Within r2SCAN, BaHfAs$_2$O$_8$ [#12] (external pressure of 4 GPa) is found to have a volume of 15 A^3/atom.
ScTaO$_4$ (scandium tantalate) [#15] (ε$_{biax}$ = -1.2% in the (001) plane) was studied in PET-OMat-S+D3(BJ) (machine-learned potential) (remark: without LO-TO splitting), where its highest optical phonon frequency at Γ equals 818 cm-1.
Ca$_2$HgP$_2$ [#139] was studied in r2SCAN (remark: without LO-TO splitting), where its highest optical phonon frequency at Γ equals 357 cm-1.
CsCa$_2$TaO$_5$ [#71] was studied in HSE06, where its bulk modulus B equals 114 GPa.
MoNi2Al [P63/mmc] was studied in r2SCAN (remark: doubtful), where its electron-phonon resistivity at 300 K equals 167 μΩ cm.
LiCu$_3$ [#221] ([110], [001] shear strain component = +1.2%) was studied in r2SCAN, where its minimum optical phonon frequency ω$_{min}$ at the Γ point (imaginary modes negative) equals 172.4 cm-1.
Within PBEsol, CsNaCdS$_2$ [#119] is found to have a static dielectric constant ε$_0$ of 12.
Within r2SCAN, TaTi$_3$CN$_3$ [#99] is found to have a ρ$_{calc}$ of 7.889 g/cm^3, an average nearest-neighbor distance ⟨d$_{NN}$⟩ of 2.102 Å, a length of lattice vector a of 3.047 Å, a unit-cell edge length c of 8.584 Å and a ⟨d⟩ from the Ti site to its 6 NNs of 2.149 Å.